Measurements on Mg2V2O7 (phase not stated) find a formation enthalpy of -2836 kJ/mol (298 K). At the PBEsol level, magnesium pyrovanadate (C2/m) shows a ΔE_f of -2.63 eV per atom.
At the SCAN level, gallium monoxide (Immm) shows a ΔE_f of -1.70 eV per atom.